Simulation summary

Formula  Space group  System  Theory  Remark  Result
titanium disilicide  Fddd, orthorhombic  interstitial S (S$_{\mathrm{i}}$) diffusion, at rest S takes a site of Si and pushes that atom out, with a the shortest axis and c the longest, in the slowest direction, along [100]  PBEsol + harmonic transition-state theory on rescaled r²SCAN geometries and vibrations  not checked against measurements; the lowest interstitial has a host atom off its site, which may take a high barrier to reach; most of the impurity would be trapped at vacancies, so a measured diffusivity would be lower  base-10 logarithm of the diffusivity D (m²/s) at 400 °C -14.8; base-10 logarithm of the diffusivity D (m²/s) at 800 °C -12.1; log₁₀ of the diffusivity prefactor in m²/s at 400 °C -7.4
tungsten disilicide  I4/mmm, tetragonal  interstitial C (C$_{\mathrm{i}}$) diffusion, in the fastest direction, within the (001) plane  PBEsol + harmonic transition-state theory on rescaled r²SCAN geometries and vibrations  not checked against measurements; most of the impurity would be trapped at vacancies, so a measured diffusivity would be lower  base-10 logarithm of the diffusivity D (m²/s) at 100 °C -19.4; base-10 logarithm of the diffusivity D (m²/s) at 400 °C -13.8; base-10 logarithm of the diffusivity D (m²/s) at 800 °C -11.1; Arrhenius activation energy E$_{a}$ of diffusion at 400 °C 0.94 eV; log₁₀ of the diffusivity prefactor in m²/s at 400 °C -6.8
one hydrogen atom introduced into the amorphous Ta$_{50}$C$_{25}$N$_{25}$ structure  -  mean over cells, no tunneling  RPBE + harmonic transition-state theory on rescaled r²SCAN geometries and vibrations  not checked against measurements; the chain of hops may not join up in DFT; a cell of the glass isn't fully settled; the settled glass's own saddles weren't calculated, which makes the barrier unsure; for H in metallic glasses such barriers are mostly above the measured ones; a learned potential made the glass; may be off by several orders of magnitude  lg(D/(m²·s⁻¹)) at 25 °C -30.9; lg(D/(m²·s⁻¹)) at 100 °C -26.0; lg(D/(m²·s⁻¹)) at 400 °C -17.2
intermetallic Ni$_{2}$Al$_{3}$  P$\bar{3}$m1, trigonal  interstitial F (F$_{\mathrm{i}}$) diffusion, in the slowest direction, along [001]  r²SCAN + harmonic transition-state theory  not checked against measurements; the barrier within one plane is at rougher settings; one saddle of the network is mostly a move of host atoms, with an assumed prefactor; one hop wasn't confirmed by a DFT saddle, so a barrier may be higher; reaching this path from the most stable site may cost more  base-10 logarithm of the diffusivity D (m²/s) at 100 °C -52.8; base-10 logarithm of the diffusivity D (m²/s) at 400 °C -31.7; base-10 logarithm of the diffusivity D (m²/s) at 800 °C -22.0; Arrhenius activation energy E$_{a}$ of diffusion at 400 °C 3.49 eV; log₁₀ of the diffusivity prefactor in m²/s at 400 °C -5.6
Ta2N  P-31m  B migration by the interstitial mechanism, at rest B takes a site of N and pushes that atom out, in the slowest direction, along [001]  r²SCAN + harmonic transition-state theory  not checked against measurements; the lowest interstitial has a host atom off its site, which may take a high barrier to reach; in the undisturbed crystal it would dissolve less, bind to vacancies more strongly and perhaps move faster; reaching this path from the most stable site may cost more  base-10 logarithm of the diffusivity D (m²/s) at 100 °C -53.9; base-10 logarithm of the diffusivity D (m²/s) at 400 °C -32.5; base-10 logarithm of the diffusivity D (m²/s) at 800 °C -22.6; Arrhenius activation energy E$_{a}$ of diffusion at 400 °C 3.56 eV; log₁₀ of the diffusivity prefactor in m²/s at 400 °C -5.8
Ti3SiC2  P63/mmc  O migration by the interstitial mechanism, at rest O takes a site of C and pushes that atom out, in the fastest direction, within the (001) plane  PBEsol + harmonic transition-state theory on rescaled r²SCAN geometries and vibrations  not checked against measurements; the lowest interstitial has a host atom off its site, which may take a high barrier to reach; most of the impurity would be trapped at vacancies, so a measured diffusivity would be lower; reaching this path from the most stable site may cost more  base-10 logarithm of the diffusivity D (m²/s) at 100 °C -24.3; base-10 logarithm of the diffusivity D (m²/s) at 400 °C -16.4; base-10 logarithm of the diffusivity D (m²/s) at 800 °C -12.7; Arrhenius activation energy E$_{a}$ of diffusion at 400 °C 1.31 eV; log₁₀ of the diffusivity prefactor in m²/s at 400 °C -6.6
vanadium  Im$\bar{3}$m, cubic  interstitial F (F$_{\mathrm{i}}$) diffusion  r²SCAN+rVV10 + harmonic transition-state theory on rescaled r²SCAN geometries and vibrations  not checked against measurements; run without spin, though r2SCAN would give the crystal moments  base-10 logarithm of the diffusivity D (m²/s) at 100 °C -16.8; base-10 logarithm of the diffusivity D (m²/s) at 400 °C -12.5; base-10 logarithm of the diffusivity D (m²/s) at 800 °C -10.5; Arrhenius activation energy E$_{a}$ of diffusion at 400 °C 0.71 eV; log₁₀ of the diffusivity prefactor in m²/s at 400 °C -7.1
MoSi2  I4/mmm  H migration by the interstitial mechanism, no tunneling, in the slowest direction, along [001]  PBEsol + harmonic transition-state theory on rescaled r²SCAN geometries and vibrations  not checked against measurements  base-10 logarithm of the diffusivity D (m²/s) at 100 °C -16.6; base-10 logarithm of the diffusivity D (m²/s) at 400 °C -11.6; base-10 logarithm of the diffusivity D (m²/s) at 800 °C -9.2; Arrhenius activation energy E$_{a}$ of diffusion at 400 °C 0.84 eV; log₁₀ of the diffusivity prefactor in m²/s at 400 °C -5.3
Co  P63/mmc  C migration by the interstitial mechanism, ferromagnetic, in the slowest direction, along [001]  PBEsol + harmonic transition-state theory on rescaled RPBE geometries and vibrations  the same calculation in RPBE missed its lab check on diffusivities  base-10 logarithm of the diffusivity D (m²/s) at 100 °C -29.7; base-10 logarithm of the diffusivity D (m²/s) at 400 °C -19.1; base-10 logarithm of the diffusivity D (m²/s) at 800 °C -14.2; Arrhenius activation energy E$_{a}$ of diffusion at 400 °C 1.75 eV; log₁₀ of the diffusivity prefactor in m²/s at 400 °C -6.0
tantalum  P4$_{2}$/mnm, tetragonal  interstitial C (C$_{\mathrm{i}}$) diffusion, in the fastest direction, nearly isotropic  PBEsol + harmonic transition-state theory on rescaled r²SCAN geometries and vibrations  the same calculation in r2SCAN missed its lab check on diffusivities  base-10 logarithm of the diffusivity D (m²/s) at 100 °C -19.7; base-10 logarithm of the diffusivity D (m²/s) at 400 °C -13.5; base-10 logarithm of the diffusivity D (m²/s) at 800 °C -10.7; Arrhenius activation energy E$_{a}$ of diffusion at 400 °C 1.03 eV; log₁₀ of the diffusivity prefactor in m²/s at 400 °C -5.8
one sulfur atom introduced into the amorphous Ti$_{35}$Al$_{15}$N$_{50}$ structure  -  mean over cells, no tunneling  PBEsol + harmonic transition-state theory on rescaled r²SCAN geometries and vibrations  not checked against measurements; a site's energy may be too low, if the glass itself settled; the glass itself settled at a saddle, which makes this unsure; a most stable site has a host atom moved to another place, and a lower one may have been missed; an unconverged hop may be higher; the glass itself settled at a site, which makes this unsure; one hop may have a higher saddle; mostly host atoms move at a saddle, so the prefactor is poor; for H in metallic glasses such barriers are mostly above the measured ones; a learned potential made the glass; may be off by several orders of magnitude  lg(D/(m²·s⁻¹)) at 25 °C -81.3; lg(D/(m²·s⁻¹)) at 100 °C -66.3; lg(D/(m²·s⁻¹)) at 400 °C -39.8
tantalum aluminum carbide Ta$_{2}$AlC  P6$_{3}$/mmc, hexagonal  interstitial Cl (Cl$_{\mathrm{i}}$) diffusion, in the slowest direction, along [001]  r²SCAN+rVV10 + harmonic transition-state theory on rescaled r²SCAN geometries and vibrations  not checked against measurements  base-10 logarithm of the diffusivity D (m²/s) at 100 °C -94.2; base-10 logarithm of the diffusivity D (m²/s) at 400 °C -54.7; base-10 logarithm of the diffusivity D (m²/s) at 800 °C -36.5; Arrhenius activation energy E$_{a}$ of diffusion at 400 °C 6.55 eV; log₁₀ of the diffusivity prefactor in m²/s at 400 °C -5.7
vanadium disilicide  P6$_{2}$22, hexagonal  interstitial B (B$_{\mathrm{i}}$) diffusion, in the fastest direction, along [001]  r²SCAN+rVV10 + harmonic transition-state theory on rescaled r²SCAN geometries and vibrations  not checked against measurements; most of the impurity would be trapped at vacancies, so a measured diffusivity would be lower; reaching this path from the most stable site may cost more  base-10 logarithm of the diffusivity D (m²/s) at 100 °C -38.6; base-10 logarithm of the diffusivity D (m²/s) at 400 °C -23.9; base-10 logarithm of the diffusivity D (m²/s) at 800 °C -17.1; Arrhenius activation energy E$_{a}$ of diffusion at 400 °C 2.44 eV; log₁₀ of the diffusivity prefactor in m²/s at 400 °C -5.7
titanium aluminum nitride Ti$_{2}$AlN  P6$_{3}$/mmc, hexagonal  interstitial Cl (Cl$_{\mathrm{i}}$) diffusion, in the fastest direction, within the (001) plane  r²SCAN+rVV10 + harmonic transition-state theory on rescaled r²SCAN geometries and vibrations  not checked against measurements; one saddle of the network is mostly a move of host atoms, with an assumed prefactor; most of the impurity would be trapped at vacancies, so a measured diffusivity would be lower  base-10 logarithm of the diffusivity D (m²/s) at 100 °C -26.3; base-10 logarithm of the diffusivity D (m²/s) at 400 °C -17.3; base-10 logarithm of the diffusivity D (m²/s) at 800 °C -13.1; Arrhenius activation energy E$_{a}$ of diffusion at 400 °C 1.49 eV; log₁₀ of the diffusivity prefactor in m²/s at 400 °C -6.2
TiAlN2  I41/amd  He migration by the interstitial mechanism, in the fastest direction, along [001]  r²SCAN+rVV10 + harmonic transition-state theory on rescaled r²SCAN geometries and vibrations  not checked against measurements; most of the impurity would be trapped at vacancies, so a measured diffusivity would be lower  base-10 logarithm of the diffusivity D (m²/s) at 100 °C -10.0; base-10 logarithm of the diffusivity D (m²/s) at 400 °C -8.5; base-10 logarithm of the diffusivity D (m²/s) at 800 °C -7.8; Arrhenius activation energy E$_{a}$ of diffusion at 400 °C 0.25 eV; log₁₀ of the diffusivity prefactor in m²/s at 400 °C -6.7
Ni3Al  Pm-3m  P migration by the interstitial mechanism, on the way P takes a site of Ni and pushes that atom out  PBEsol + harmonic transition-state theory on rescaled r²SCAN geometries and vibrations  not checked against measurements; run without spin, though r2SCAN would give the crystal moments; most of the impurity would be trapped at vacancies, so a measured diffusivity would be lower  base-10 logarithm of the diffusivity D (m²/s) at 100 °C -30.3; base-10 logarithm of the diffusivity D (m²/s) at 400 °C -19.2; base-10 logarithm of the diffusivity D (m²/s) at 800 °C -14.1; Arrhenius activation energy E$_{a}$ of diffusion at 400 °C 1.84 eV; log₁₀ of the diffusivity prefactor in m²/s at 400 °C -5.5
one fluorine atom introduced into the amorphous Ti$_{37}$Al$_{27}$C$_{36}$ structure  -  mean over cells, no tunneling  r²SCAN + harmonic transition-state theory  not checked against measurements; a site's energy may be too low, if the glass itself settled; a cell of the glass isn't fully settled; the settled glass's own saddles weren't calculated, which makes the barrier unsure; a most stable site has a host atom moved to another place, and a lower one may have been missed; the glass itself settled at a site, which makes this unsure; for H in metallic glasses such barriers are mostly above the measured ones; a learned potential made the glass; may be off by several orders of magnitude  lg(D/(m²·s⁻¹)) at 25 °C -34.3; lg(D/(m²·s⁻¹)) at 100 °C -28.8
zirconium disilicide  Cmcm, orthorhombic  interstitial F (F$_{\mathrm{i}}$) diffusion, in the fastest direction, along [100]  r²SCAN + harmonic transition-state theory  not checked against measurements; most of the impurity would be trapped at vacancies, so a measured diffusivity would be lower  base-10 logarithm of the diffusivity D (m²/s) at 100 °C -14.5; base-10 logarithm of the diffusivity D (m²/s) at 400 °C -10.7; base-10 logarithm of the diffusivity D (m²/s) at 800 °C -9.0; Arrhenius activation energy E$_{a}$ of diffusion at 400 °C 0.63 eV; log₁₀ of the diffusivity prefactor in m²/s at 400 °C -6.0
TiSi  Pnma  He migration by the interstitial mechanism, in the slowest direction, along [001]  r²SCAN + harmonic transition-state theory  not checked against measurements  base-10 logarithm of the diffusivity D (m²/s) at 100 °C -20.6; base-10 logarithm of the diffusivity D (m²/s) at 400 °C -14.3; base-10 logarithm of the diffusivity D (m²/s) at 800 °C -11.4; Arrhenius activation energy E$_{a}$ of diffusion at 400 °C 1.04 eV; log₁₀ of the diffusivity prefactor in m²/s at 400 °C -6.6
titanium aluminum carbide Ti$_{2}$AlC  P6$_{3}$/mmc, hexagonal  interstitial Ar (Ar$_{\mathrm{i}}$) diffusion, on the way Ar takes a site of Al and pushes that atom out, in the fastest direction, within the (001) plane  r²SCAN+rVV10 + harmonic transition-state theory on rescaled r²SCAN geometries and vibrations  not checked against measurements; one hop wasn't confirmed by a DFT saddle, so a barrier may be higher; a lower path may have been missed; most of the impurity would be trapped at vacancies, so a measured diffusivity would be lower  base-10 logarithm of the diffusivity D (m²/s) at 100 °C -14.8; base-10 logarithm of the diffusivity D (m²/s) at 400 °C -10.9; base-10 logarithm of the diffusivity D (m²/s) at 800 °C -9.1; Arrhenius activation energy E$_{a}$ of diffusion at 400 °C 0.65 eV; log₁₀ of the diffusivity prefactor in m²/s at 400 °C -6.0
niobium carbide  Fm$\bar{3}$m, cubic  interstitial Cl (Cl$_{\mathrm{i}}$) diffusion, at rest Cl takes a site of C and pushes that atom out  r²SCAN + harmonic transition-state theory  not checked against measurements; the small cell strains the interstitial, raising its energy; the small cell strains the saddle, raising its energy; a lower path may have been missed; most of the impurity would be trapped at vacancies, so a measured diffusivity would be lower; reaching this path from the most stable site may cost more  base-10 logarithm of the diffusivity D (m²/s) at 100 °C -64.4; base-10 logarithm of the diffusivity D (m²/s) at 400 °C -39.3; base-10 logarithm of the diffusivity D (m²/s) at 800 °C -27.7; Arrhenius activation energy E$_{a}$ of diffusion at 400 °C 4.16 eV; log₁₀ of the diffusivity prefactor in m²/s at 400 °C -8.2
titanium diboride  P6/mmm, hexagonal  interstitial F (F$_{\mathrm{i}}$) diffusion, in the slowest direction, along [001]  r²SCAN+rVV10 + harmonic transition-state theory on rescaled r²SCAN geometries and vibrations  not checked against measurements; most of the impurity would be trapped at vacancies, so a measured diffusivity would be lower  base-10 logarithm of the diffusivity D (m²/s) at 100 °C -38.2; base-10 logarithm of the diffusivity D (m²/s) at 400 °C -23.7; base-10 logarithm of the diffusivity D (m²/s) at 800 °C -17.0; Arrhenius activation energy E$_{a}$ of diffusion at 400 °C 2.40 eV; log₁₀ of the diffusivity prefactor in m²/s at 400 °C -5.7
MoP  P-6m2  C migration by the interstitial mechanism, in the slowest direction, along [001]  PBEsol + harmonic transition-state theory on rescaled r²SCAN geometries and vibrations  not checked against measurements; most of the impurity would be trapped at vacancies, so a measured diffusivity would be lower  base-10 logarithm of the diffusivity D (m²/s) at 100 °C -32.2; base-10 logarithm of the diffusivity D (m²/s) at 400 °C -20.4; base-10 logarithm of the diffusivity D (m²/s) at 800 °C -14.9; Arrhenius activation energy E$_{a}$ of diffusion at 400 °C 1.96 eV; log₁₀ of the diffusivity prefactor in m²/s at 400 °C -5.7
NbB2  P6/mmm  H migration by the interstitial mechanism, no tunneling, in the fastest direction, within the (001) plane  RPBE + harmonic transition-state theory on rescaled r²SCAN geometries and vibrations  not checked against measurements; the real crystal is probably full of vacancies, unlike this ideal one; most of the impurity would be trapped at vacancies, so a measured diffusivity would be lower  base-10 logarithm of the diffusivity D (m²/s) at 100 °C -11.8; base-10 logarithm of the diffusivity D (m²/s) at 400 °C -9.5; base-10 logarithm of the diffusivity D (m²/s) at 800 °C -8.4; Arrhenius activation energy E$_{a}$ of diffusion at 400 °C 0.38 eV; log₁₀ of the diffusivity prefactor in m²/s at 400 °C -6.6
niobium trialuminide  I4/mmm, tetragonal  interstitial P (P$_{\mathrm{i}}$) diffusion, in the fastest direction, within the (001) plane  RPBE + harmonic transition-state theory on rescaled r²SCAN geometries and vibrations  not checked against measurements; most of the impurity would be trapped at vacancies, so a measured diffusivity would be lower  base-10 logarithm of the diffusivity D (m²/s) at 100 °C -14.6; base-10 logarithm of the diffusivity D (m²/s) at 400 °C -11.0; base-10 logarithm of the diffusivity D (m²/s) at 800 °C -9.3; Arrhenius activation energy E$_{a}$ of diffusion at 400 °C 0.60 eV; log₁₀ of the diffusivity prefactor in m²/s at 400 °C -6.5
tantalum nitride  P$\bar{6}$2m, hexagonal  interstitial C (C$_{\mathrm{i}}$) diffusion, at rest C takes a site of N and pushes that atom out, in the fastest direction, along [001]  r²SCAN+rVV10 + harmonic transition-state theory on rescaled r²SCAN geometries and vibrations  not checked against measurements; the lowest interstitial has a host atom off its site, which may take a high barrier to reach; in the undisturbed crystal it would dissolve less, bind to vacancies much more strongly and perhaps move faster; one saddle of the network is mostly a move of host atoms, with an assumed prefactor; a lower path may have been missed; most of the impurity would be trapped at vacancies, so a measured diffusivity would be lower; reaching this path from the most stable site may cost more  base-10 logarithm of the diffusivity D (m²/s) at 100 °C -72.9; base-10 logarithm of the diffusivity D (m²/s) at 400 °C -43.6; base-10 logarithm of the diffusivity D (m²/s) at 800 °C -30.0; Arrhenius activation energy E$_{a}$ of diffusion at 400 °C 4.86 eV; log₁₀ of the diffusivity prefactor in m²/s at 400 °C -7.3
ruthenium  P6$_{3}$/mmc, hexagonal  interstitial S (S$_{\mathrm{i}}$) diffusion, in the fastest direction, within the (001) plane  r²SCAN+rVV10 + harmonic transition-state theory on rescaled r²SCAN geometries and vibrations  not checked against measurements; the small cell strains the interstitial, raising its energy; the small cell strains the saddle, raising its energy; most of the impurity would be trapped at vacancies, so a measured diffusivity would be lower  base-10 logarithm of the diffusivity D (m²/s) at 100 °C -18.6; base-10 logarithm of the diffusivity D (m²/s) at 400 °C -13.1; base-10 logarithm of the diffusivity D (m²/s) at 800 °C -10.5; Arrhenius activation energy E$_{a}$ of diffusion at 400 °C 0.92 eV; log₁₀ of the diffusivity prefactor in m²/s at 400 °C -6.2
one argon atom introduced into the amorphous TiSi structure  -  mean over cells, no tunneling  RPBE + harmonic transition-state theory on rescaled r²SCAN geometries and vibrations  not checked against measurements; a site's energy may be too low, if the glass itself settled; a most stable site has a host atom moved to another place, and a lower one may have been missed; the chain of hops may not join up in DFT; for H in metallic glasses such barriers are mostly above the measured ones; a learned potential made the glass; may be off by several orders of magnitude  lg(D/(m²·s⁻¹)) at 25 °C -58.6; lg(D/(m²·s⁻¹)) at 100 °C -48.3; lg(D/(m²·s⁻¹)) at 400 °C -30.0
vanadium aluminum carbide  P6$_{3}$/mmc, hexagonal  interstitial O (O$_{\mathrm{i}}$) diffusion, in the fastest direction, within the (001) plane  r²SCAN + harmonic transition-state theory  not checked against measurements; one saddle of the network is mostly a move of host atoms, with an assumed prefactor  base-10 logarithm of the diffusivity D (m²/s) at 100 °C -34.9; base-10 logarithm of the diffusivity D (m²/s) at 400 °C -22.0; base-10 logarithm of the diffusivity D (m²/s) at 800 °C -16.0; Arrhenius activation energy E$_{a}$ of diffusion at 400 °C 2.14 eV; log₁₀ of the diffusivity prefactor in m²/s at 400 °C -6.0
tungsten  Pm$\bar{3}$n, cubic  interstitial B (B$_{\mathrm{i}}$) diffusion  r²SCAN+rVV10 + harmonic transition-state theory on rescaled r²SCAN geometries and vibrations  the same calculation in r2SCAN missed its lab check on diffusivities  base-10 logarithm of the diffusivity D (m²/s) at 100 °C -15.7; base-10 logarithm of the diffusivity D (m²/s) at 400 °C -11.6; base-10 logarithm of the diffusivity D (m²/s) at 800 °C -9.8; Arrhenius activation energy E$_{a}$ of diffusion at 400 °C 0.67 eV; log₁₀ of the diffusivity prefactor in m²/s at 400 °C -6.6
intermetallic Ru$_{2}$Al$_{3}$  I4/mmm, tetragonal  interstitial P (P$_{\mathrm{i}}$) diffusion, in the fastest direction, within the (001) plane  RPBE + harmonic transition-state theory on rescaled r²SCAN geometries and vibrations  not checked against measurements; most of the impurity would be trapped at vacancies, so a measured diffusivity would be lower  base-10 logarithm of the diffusivity D (m²/s) at 100 °C -23.3; base-10 logarithm of the diffusivity D (m²/s) at 400 °C -15.7; base-10 logarithm of the diffusivity D (m²/s) at 800 °C -12.2; Arrhenius activation energy E$_{a}$ of diffusion at 400 °C 1.26 eV; log₁₀ of the diffusivity prefactor in m²/s at 400 °C -6.3
IrO2  P42/mnm  I migration by the interstitial mechanism, in the fastest direction, along [001]  RPBE + harmonic transition-state theory on rescaled r²SCAN geometries and vibrations  not checked against measurements; the small cell strains the interstitial, raising its energy; in at least one functional the barrier is too small to resolve; most of the impurity would be trapped at vacancies, so a measured diffusivity would be lower; reaching this path from the most stable site may cost more  base-10 logarithm of the diffusivity D (m²/s) at 100 °C -12.1; base-10 logarithm of the diffusivity D (m²/s) at 400 °C -9.8; base-10 logarithm of the diffusivity D (m²/s) at 800 °C -8.8; Arrhenius activation energy E$_{a}$ of diffusion at 400 °C 0.38 eV; log₁₀ of the diffusivity prefactor in m²/s at 400 °C -7.0